## dissociation of adsorbed MoI2 into adsorbed MoI and I on Mo(110)
harmonic transition-state theory on optB88-vdW//rev-vdW-DF2 results
remark: the same calculation in rev-vdW-DF2 missed its lab check on barriers
log10 of the reverse rate coefficient in s⁻¹ per surface site at 300 °C, for unit coverages of the reacting species: 8.0